Computed values

Within LAK on r2SCAN geometries, an O atom (bonded to 3 In; 3.26 Å from the defect) at an O vacancy holding one H (charge +1; as H on metal; the missing O was bonded to 4 In; nearest metals In at 2.2 Å, In at 2.3 Å, In at 2.5 Å, In at 2.5 Å and Ga at 3.5 Å) in amorphous InGaZnO4 of low density (5.53 g/cm³) (remark: such values missed their lab check; a learned potential made the glass) is found to have a ¹⁷O QCC (C_Q) of 4.63 MHz.